r²SCAN gives an In atom (bonded to 5 O; 3.58 Å from the defect) at interstitial H (charge +1; as a hydroxyl; nearest metals Zn at 2.4 Å, Zn at 2.5 Å, In at 2.7 Å, Ga at 3.5 Å and In at 3.6 Å) in low-density non-crystalline InGaZnO4 (mass density 5.24 g/cm³) (remark: such values missed their lab check, which had only other elements; a learned potential made the glass) a quadrupole coupling C_Q of ¹¹⁵In of 325 MHz and a field-gradient asymmetry η of 0.69.